Formula; Space group; Method; Result; lab value
LiTiWO5; Amm2; DFT-PBEsol; ΔHf -2.5 eV atom⁻¹; -
RuS2; Pnnm; PBE0@PBE; calculated direct gap Eg,dir 2.795 eV; RuS2 (Pa-3): smallest direct gap 1.85 eV
Be12Ni; I4/mmm, #139; DFT-PBE; bulk modulus B0 123 GPa; -
Si3GeSn2; Cm, #8; DFT-r2SCAN; near-Fermi-level density of states (DOS, window half-width ≈ 0.2 eV) 0.053 states/eV per atom; -